Computed values

HSE06+D3(BJ) run on BiSbTe in C2/m, at 1 GPa finished: lowest optical phonon at the zone centre (negative if imaginary) = -26.08 cm⁻¹
HISS+SOC run on VZn2Al in P4/mmm, No. 123 finished: computed band gap = 0.00 eV